r²SCAN gives MgPd2Zn2 in P4/mbm, No. 127 an electron occupation of the 4d subshell per palladium atom of 9.6, an E_F-referenced center of mass of the occupied Pd 4d partial DOS of -3.37 eV, an electron occupation of the 3d subshell per zinc atom of 10 and an E_F-referenced center of mass of the occupied Zn 3d partial DOS of -7.38 eV.

r2SCAN+rVV10 gives HgPuH2Cl8 in P-1, No. 2 a volume per atom of 25.1 Å³ per atom.

r²SCAN gives La3Pd2Cu in P2_1/m, No. 11 a saturation magnetic polarisation J_s of 0.020 T and a spin polarization at the Fermi level of 9 %.

r²SCAN predicts that Zr2FeGa3 in P6_3/mmc, No. 194 has a zirconium 4d density of states at the Fermi energy per eV per zirconium atom of 0.82, an iron 3d density of states at the Fermi energy per eV per iron atom of 0.85, a gallium 4s density of states at the Fermi energy per eV per gallium atom of 0.016 and a gallium 4p density of states at the Fermi energy per eV per gallium atom of 0.11.

r2SCAN+rVV10 gives CaIn2Te4 in Cccm, No. 66 a modulus of elasticity in shear of 13.6 GPa, an elastic modulus of 35.4 GPa, a Poisson's coefficient ν of 0.30, a crystallographic density D_x of 5.46 g/cm^3, a bulk modulus of 28.8 GPa and an elastic anisotropy index Aᵁ of 2.3.

r2SCAN shifted to the HSE06 gap gives RbBe2(BO3)F2 in R32, No. 155 an ordinary-ray index of refraction at a wavelength of 589 nm of 1.49 and a refractive index along the c axis at 589 nm of 1.45.

r2SCAN+U predicts that MnCrV4O12 in P1 has an average Bader charge of Mn of 1.65 e, an average Bader charge of Cr of 1.95 e, an average Bader charge of V of 2.28 e and an average Bader charge of O of -1.06 e.

r²SCAN gives Sc4CuAl12 in Im-3m, No. 229 a lightness (L*) of 83, a color coordinate a* of -2, a CIELAB b* of 4 and a CIELAB chroma C* of 5.

r2SCAN+rVV10 predicts that Na4Ac3NpS8 in R-3m, No. 166 has a principal EFG component V_zz at the Ac site of 13.2 ×10²¹ V/m² and a η_Q(Ac) of 0.34.

r²SCAN predicts that Mo2CoNi in Pmmm, No. 47 has an average Bader charge of Mo of 0.43 e, an average Bader charge of Co of -0.35 e and an average Bader charge of Ni of -0.50 e.

r²SCAN predicts that MgIrF6 in R-3, No. 148 has a modulus of elasticity in shear of 28.7 GPa, an elastic modulus of 66.4 GPa, a Poisson's coefficient ν of 0.16, a crystallographic density D_x of 5.51 g/cm^3, a bulk modulus of 28.4 GPa and an elastic anisotropy index Aᵁ of 3.4.

r²SCAN predicts that Tc6PdPt in P-6m2 has a N(E_F) of 0.37 per eV per atom.

r2SCAN+rVV10 gives Cs2AgGeCl5 in Cmc2_1, No. 36 an electron occupation of the 4p subshell per germanium atom of 1.5, an electron occupation of the 3p subshell per chlorine atom of 5.6 and an occupied Cl 3p band centre relative to the VBM of -2.60 eV.

r2SCAN+rVV10 predicts that AlCrTe4 in P2/m, No. 10 has a largest magnetic moment from the spin density integrated over an atomic sphere of 2.98 μ_B.

r2SCAN+rVV10 gives SrPoO3·H2O in P2_1/c, No. 14 a closest O–H contact distance of 1.01 Å, a closest Po–O contact distance of 1.98 Å and a closest Sr–O contact distance of 2.49 Å.

r²SCAN predicts that Zr6AlSn in P-6m2, No. 187 has a bulk modulus B_0 of 104 GPa.